When Co on Si's site in Si2ON2 [Cmc21] is calculated with DFT-HSE06, the zero-phonon line (ZPL) for hole capture at q = -2 is 3.49 eV, the relaxation energy E_rel (hole capture, initial charge -2) is 0.78 eV, the avg. phonon energy (h⁺ capture at q = -2) is 109 meV, the lower bound to the Huang-Rhys S factor for hole capture at a centre in charge state -2 is 7.2, the classical NMP hole-capture barrier (initial charge state -2) is 2.34 eV and the vertical emission energy for radiative hole capture by the -2 state is 2.71 eV. When an O_i center in monoclinic barium disilicate is calculated with r²SCAN with HSE06 band edges, the ZPL of the conduction-band-to-defect transition (initial charge state -1) is 3.30 eV and the Franck–Condon relaxation energy on electron trapping by the -1 charge state is 2.61 eV. We ran r²SCAN+rVV10 with HSE06 band edges on F on Te's site in CaAgSbTe3 [P21/m] (site 2e at 0.58 0.25 0.34) and found that its zero-phonon line (ZPL) for hole capture at q = 0 is 0.77 eV, its relaxation energy E_rel (hole capture, initial charge 0) is 0.52 eV, its avg. phonon energy (h⁺ capture at q = 0) is 9 meV, its lower bound to the Huang-Rhys S factor for hole capture at a centre in charge state 0 is 60.7 and its classical NMP hole-capture barrier (initial charge state 0) is 0.03 eV. When O vacancy in KPa(AsO4)2 [P-3m1] (site 2d at 1/3 2/3 0.01) is calculated with r²SCAN with HSE06 band edges (remark: further charges may be stable; The perfect crystal gains by a distortion that a defect or a carrier set off in another calculation, so it is probably unstable at 0 K, and these numbers are for the undistorted form; Its formation energy is below zero at every Fermi level, so either the crystal takes up this defect in bulk, or a competing phase that would limit it isn't listed), the ZPL of the conduction-band-to-defect transition (initial charge state +1) is 3.41 eV, the Franck–Condon relaxation energy on electron trapping by the +1 charge state is 1.29 eV, the mean energy of the phonons coupled to electron capture by a center of charge +1 is 79 meV, the Huang–Rhys factor S (lower bound, electron capture, q = +1) is 16.3, the classical barrier for electron capture by multiphonon emission at a center of charge +1 is 0.88 eV and the emission peak energy for radiative electron capture in charge state +1 is 2.12 eV. When an O_F center in cubic AlYF6 [Fm-3m, cubic] is calculated with r²SCAN with HSE06 band edges, the ZPL of the conduction-band-to-defect transition (initial charge state 0) is 4.79 eV, the Franck–Condon relaxation energy on electron trapping by the 0 charge state is 1.94 eV, the mean energy of the phonons coupled to electron capture by a center of charge 0 is 56 meV, the Huang–Rhys factor S (lower bound, electron capture, q = 0) is 34.6, the classical barrier for electron capture by multiphonon emission at a center of charge 0 is 1.05 eV and the emission peak energy for radiative electron capture in charge state 0 is 2.85 eV. We ran r²SCAN with HSE06 band edges on a V_Si center in orthorhombic dicalcium silicide (remark: further charges may be stable) and found that its zero-phonon line (ZPL) for hole capture at q = +1 is 0.41 eV, its relaxation energy E_rel (hole capture, initial charge +1) is 0.21 eV, its avg. phonon energy (h⁺ capture at q = +1) is 26 meV, its lower bound to the Huang-Rhys S factor for hole capture at a centre in charge state +1 is 8.1 and its classical NMP hole-capture barrier (initial charge state +1) is 0.05 eV. When a Ca_Hf center in rhombohedral Hf7Ca2O16 [R-3, rhombohedral] (18f (0.0, 0.37, 0.89)) is calculated with r²SCAN with HSE06 band edges (remark: further charges may be stable), the ZPL of the conduction-band-to-defect transition (initial charge state -1) is 4.58 eV, the Franck–Condon relaxation energy on electron trapping by the -1 charge state is 1.34 eV, the mean energy of the phonons coupled to electron capture by a center of charge -1 is 54 meV, the Huang–Rhys factor S (lower bound, electron capture, q = -1) is 24.7, the classical barrier for electron capture by multiphonon emission at a center of charge -1 is 1.96 eV and the emission peak energy for radiative electron capture in charge state -1 is 3.24 eV. We ran r²SCAN+rVV10 with HSE06 band edges on Te on As's site in BaAs2 [Pc] (site 2a at 0.9 0.35 0.71) and found that its zero-phonon line (ZPL) for hole capture at q = 0 is 0.58 eV, its relaxation energy E_rel (hole capture, initial charge 0) is 0.26 eV, its avg. phonon energy (h⁺ capture at q = 0) is 13 meV, its lower bound to the Huang-Rhys S factor for hole capture at a centre in charge state 0 is 19.5, its classical NMP hole-capture barrier (initial charge state 0) is 0.10 eV and its vertical emission energy for radiative hole capture by the 0 state is 0.32 eV.